| Compound | Space group | System | Method | Remark | Result | measured |
|---|---|---|---|---|---|---|
| magnesium metasilicate post-perovskite | Cmcm | at 3 GPa | DFT (LDA) | - | computed energy band gap 5.35 eV | MgSiO3 (enstatite, Pbca) at ambient pressure: band gap 8.8 eV (300 K, normal-incidence specular reflectance) |
| MnAu8Cu2 | C2/m | +1.5% biaxial strain in the (100) plane, other dimensions held | DFT (PBEsol) | - | net magnetization 0.38 Bohr magnetons per atom | - |
| trigonal CsK2I3 | P-3m1 | - | DFT (PBEsol) | - | Debye temperature ΘD from the average sound velocity 115.3 K | - |
| orthorhombic RhAuCu4 | Pmmm | under biaxial strain of -3% in the (001) plane | DFT (r2SCAN) | - | electronic density of states near the Fermi level (within about 0.2 eV) 0.638 states/eV per atom; avg. in-plane stress (+ = tension) -4.218 GPa | - |
| tetragonal FeMnAl2 | P4/mmm | - | DFT (r2SCAN) | doubtful: it relaxed to a cell whose proportions differ from the given one's by over 8% | electronic density of states near the Fermi level (within about 0.2 eV) 0.687 states/eV per atom; Fermi velocity averaged over the Fermi surface 3.599 10⁵ m/s; degree of spin polarisation around EF -57.18 %; elastic stiffness c11 -19.64 GPa; elastic stiffness c12 235.5 GPa; elastic stiffness c13 68.68 GPa | - |
| rhombohedral Zn3InAlSe6 | R3 | under biaxial strain of +1.5% in the (0001) plane | r²SCAN+D3(BJ) | - | direction-averaged hole mass mh (harmonic mean) 0.518 m₀ | - |
| trigonal Pd3SnSSe4 | P3m1 | - | DFT (r2SCAN) | - | electronic density of states near the Fermi level (within about 0.2 eV) 0.387 states/eV per atom | - |
| tetragonal Fe2Rh8Zn2SnPb3 | I4/mmm | +1.6% strain along the [001] axis, no transverse cell relaxation | DFT (PBEsol) | - | net magnetization 0.49 Bohr magnetons per atom | - |